compound, space group, case, functional, remark, result
BaZr4O9, Pmmn, -, GW (G₀W₀@PBE), -, calculated band-gap energy 5.67 eV
MoNi7, P-6m2, +1% biaxial strain in the (0001) plane, r²SCAN, -, a-axis length 5.051 Å; cell length c 4.036 Å; mass density 9.439 g/cm^3; average nearest-neighbor distance ⟨d_NN⟩ 2.486 Å; minimum first-shell coordination distance d_min of Mo 2.504 Å; longest center-to-vertex distance in the Mo coordination polyhedron 2.525 Å
PbHgSn2SeS3, Cm, -, PET-OMat-S (machine-learned potential), without LO-TO splitting, maximum zone-center phonon frequency (no LO-TO splitting) 218 cm-1
BaRuO4, I41/a, -, LAK, not the ground state, maximum atom-resolved spin moment 1.116 μ_B
BaBiO3, Pm-3m, at 6 GPa, GGA-PBEsol, -, "near-Fermi-level density of states (DOS, window half-width ≈ 0.2 eV) 0.153 states/eV per atom"
C4H9PO4S, Pc, -, r2SCAN+D3(BJ), -, average electron effective mass 3.08 m0
PdRuSi2, P4mm, -, DFT-LDA, -, calculated band-gap energy 0.00 eV
InGaS2Se, Cmc21, -, rev-vdW-DF2, -, volume per atom 23.6 Å³/atom
carbon dioxide (CO2), P4_2/mnm, external pressure of 1.5 GPa, DFT-LDA, -, calculated E_g (direct) 7.366 eV
tristrontium dibismuthide (Sr3Bi2), R-3c, -, MS1, -, average electron effective mass 0.13 m0
TaSSe, -, 2D slab, r2SCAN+rVV10, doubtful, electron work function 5.87 eV
hexagonal ditungsten trinitride, -, "+3.6% [0001] uniaxial strain, lateral dimensions fixed", r2SCAN+D3(BJ), -, "near-Fermi-level density of states (DOS, window half-width ≈ 0.2 eV) 0.356 states/eV per atom; strain energy 3.492 meV per atom; longitudinal stress in uniaxial tension (+) or compression (−) 2.377 GPa"
NdAuIn3, I4mm, -, GGA-PBEsol, -, net magnetization 0.73 Bohr magnetons per atom
LiICl2, P63/mmc, at 0.5 GPa, HSE, -, average electron effective mass 0.52 m0
Ag2CaGe, Fm-3m, -, PET-OMAD-S (machine-learned potential), -, volume per atom 19.2 Å³/atom
Cs2TlCl5, I4mm, -, r²SCAN, -, strong-absorption onset (α = 10 μm⁻¹) 3.251 eV; R(589 nm) 8.631 %; refractive index n (λ = 589 nm) 1.832; extinction coefficient at 589 nm 0.000; refractive index n (λ = 193 nm) 1.783; extinction coefficient at 193 nm 0.043